Simulation summary

[DFT-LDA] ordered GaSe0.75S0.25 (space group P3m1): lowest zone-centre optic mode frequency (negative when imaginary) = 21.45 1/cm